First-principles data

orthorhombic RbTl$_3$Cl$_4$ (space group Cmmm) | r2SCAN+rVV10 | energy separation between the two highest valence bands 0.82 eV
KCeF4 (space group Pnma) | DFT-HSE06 | calculated minimum direct band gap 4.76 eV
CsCaPO4 (space group P21/m) | DFT-r2SCAN | average electron effective mass 0.51 mₑ
Zr2Pd9Cu (space group P4/mmm) | DFT-r2SCAN | Pd–Cu nearest-neighbor distance 2.75 angstrom | smallest palladium–palladium separation d$_{min}$ 2.75 angstrom | Zr–Pd nearest-neighbor distance 2.75 angstrom
monoclinic La$_3$Au$_2$O (space group C2/c) | DFT-r2SCAN | plasma frequency ω$_p$ 2.33 eV | root-mean-square Fermi velocity 2.78 ×10⁵ m/s | product of resistivity and mean free path 27.0 ×10⁻¹⁶ Ω m² | ω$_p$,min 2.07 eV | largest principal plasma frequency 2.55 eV | electrical resistivity times electron mean free path (ρ·λ) for transport along the best axis 23.2 ×10⁻¹⁶ Ω m²
triclinic C$_{16}$H$_{14}$IN$_3$O$_2$ (space group P1) | r2SCAN+rVV10 | B$_0$ 13 GPa
Sr2ZnIrO6 (space group P-1) | DFT-r2SCAN | formation enthalpy -2.01 eV per atom
YbZrSi2O7 (space group C2) | DFT-r2SCAN | average electron effective mass 2.60 mₑ
orthorhombic ordered CaIn$_{0.5}$Al$_{0.5}$ (space group Amm2) | DFT-r2SCAN | plasma frequency ω$_p$ 4.21 eV | root-mean-square Fermi velocity 6.94 ×10⁵ m/s | product of resistivity and mean free path 20.5 ×10⁻¹⁶ Ω m² | ω$_p$,min 2.19 eV | largest principal plasma frequency 6.41 eV | electrical resistivity times electron mean free path (ρ·λ) for transport along the best axis 9.92 ×10⁻¹⁶ Ω m²
B2 RuGa (space group Pm-3m) | DFT-r2SCAN | L* 63 | CIE 1976 a* coordinate -3 | CIELAB b* -16 | C* value in CIELAB color space 17
monoclinic NpIBr6 (space group C2/m) | r2SCAN+rVV10 | principal EFG component V$_{zz}$ at the I site 176 ×10²¹ V/m² | quadrupole asymmetry parameter for iodine 0.02 | I quadrupolar coupling constant C$_Q$ (absolute value) 2925 MHz | highest I NQR frequency 877 MHz
Na2Tl2CoF6 (space group C2/m) | r2SCAN+U shifted to the HSE06 gap | refractive index n for 589 nm light polarised normal to (001) 1.73 | refractive index at 589 nm for light polarized along b 1.80 | n$_a$(589 nm) 1.89
tetragonal ScAuGa$_2$ (space group P4/mmm) | DFT-r2SCAN | absorption cross section per unit volume of a small sphere in water from 400 to 700 nm 13 μm²/μm³ | absorption cross section per unit volume of a small sphere in water from 700 to 1350 nm 5.2 μm²/μm³
monoclinic Ti$_8$ZnC$_4$ (space group C2/m) | DFT-r2SCAN | reflectance at 450 nm 40 % | reflectance at 550 nm 43 % | reflectance at 633 nm 45 % | reflectance at 650 nm 45 %
β-Cu2V2O7 (space group C2/c) | DFT-r2SCAN | hole effective mass at 7° from the a* axis 8.9 mₑ | m$_h$* (∥ b) 14 mₑ | m* of holes at 7° from the c-axis 15 mₑ
rhombohedral BaIrPd$_2$In$_4$ (space group R-3m) | DFT-r2SCAN | ε$_2$ at 3 eV excluding the intraband (Drude) term 9.7 | ε$_2$ at 5 eV excluding the intraband (Drude) term 7.0
tetragonal Zr$_2$Pd$_9$Sb (space group P4/mmm) | DFT-r2SCAN | Zr 4d PDOS at E$_F$ (states/eV/Zr atom) 0.27 | Pd 4d PDOS at E$_F$ (states/eV/Pd atom) 0.17 | Sb 5s PDOS at E$_F$ (states/eV/Sb atom) 0.024 | Sb 5p PDOS at E$_F$ (states/eV/Sb atom) 1.05
rhombohedral BaBiO$_3$ | DFT-r2SCAN | effective mass of holes in the a–b plane 0.66 mₑ | hole effective mass along the c axis 0.71 mₑ
tetragonal La$_2$WC$_2$ (space group P4$_2$/mnm) | DFT-r2SCAN | occupation n_5d per La atom 2.2 | occupation n_4f per La atom 0.2 | mean energy of the filled lanthanum 4f states measured from the Fermi level -1.89 eV | occupation n_5d per W atom 4.6 | occupation n_2p per C atom 3.1 | mean energy of the filled carbon 2p states measured from the Fermi level -3.32 eV
Y2GaSn (space group Amm2) | DFT-r2SCAN (remark: metallic, and in good metals electrons carry most of the heat) | ratio of bulk modulus to shear modulus 1.48 | longitudinal speed of sound 4.82 km/s | transverse speed of sound 2.87 km/s | average sound velocity 3.18 km/s | Debye characteristic temperature 321 K | minimum lattice contribution to the thermal conductivity 0.67 W/mK
orthorhombic Fr$_2$KInAs$_2$ (space group Ibam) | r2SCAN+rVV10 | avg. Bader charge (Fr) 0.69 e | avg. Bader charge (K) 0.72 e | avg. Bader charge (In) 0.64 e | avg. Bader charge (As) -1.37 e
monoclinic C$_{13}$H$_{14}$O$_5$ (space group P2$_1$) | r2SCAN+rVV10 shifted to the HSE06 gap | refractive index at 589 nm for light polarized along b 1.67 | principal index of refraction at λ = 589 nm with vibration direction 35° from c 1.67 | principal refractive index at 589 nm (41° from a) 1.72
tetragonal Li$_4$Rh$_2$TlIn (space group P-4m2) | DFT-r2SCAN | L* 83 | CIE 1976 a* coordinate 0.00 | CIELAB b* 9 | C* value in CIELAB color space 9
tetragonal K$_4$CuV$_5$O$_{15}$Cl (space group P4) | r2SCAN+U | magnetization 0.027 T
orthorhombic NiTiVS$_4$ (space group Imma) | DFT-r2SCAN | plasma frequency ω$_p$ 1.16 eV | root-mean-square Fermi velocity 1.74 ×10⁵ m/s | product of resistivity and mean free path 69.9 ×10⁻¹⁶ Ω m² | ω$_p$,min 0.64 eV | largest principal plasma frequency 1.52 eV | electrical resistivity times electron mean free path (ρ·λ) for transport along the best axis 42.4 ×10⁻¹⁶ Ω m²
tetragonal Mg2Rh5ZnB2 (space group P4/mbm) | DFT-r2SCAN | avg. Bader charge (Mg) 1.63 e | avg. Bader charge (Rh) -0.71 e | avg. Bader charge (Zn) 0.29 e | avg. Bader charge (B) 0.01 e
K6PtAs2 (space group R-3m) | r2SCAN+rVV10 | absorption cross section per unit volume of a small sphere in water from 400 to 700 nm 13 μm²/μm³ | absorption cross section per unit volume of a small sphere in water from 700 to 1350 nm 3.3 μm²/μm³
HfTeS (space group C2/m) | r2SCAN+rVV10 | Hf–S nearest-neighbor distance 2.54 angstrom | Hf–Te nearest-neighbor distance 2.87 angstrom
orthorhombic MgTi$_5$Rh$_6$ (space group Immm) | DFT-r2SCAN | mean Bader atomic volume of magnesium 5.1 Å3 | mean Bader atomic volume of titanium 9.5 Å3 | mean Bader atomic volume of rhodium 20.7 Å3
γ-BiB$_3$O$_6$ | DFT-r2SCAN | hole effective mass at 15° from [10−1] 2.3 mₑ | hole effective mass at 14° from [101] 2.8 mₑ | m$_h$* (∥ b) 3.1 mₑ
trigonal KBiMgBr$_6$ (space group P312) | r2SCAN+rVV10 | m$_n$* parallel to the (001) plane 1.2 mₑ | effective electron mass in the c direction 1.1 mₑ
monoclinic Sc$_4$Pd$_2$In$_5$ (space group P2/m) | DFT-r2SCAN | L* 78 | CIE 1976 a* coordinate 1 | CIELAB b* 7 | C* value in CIELAB color space 7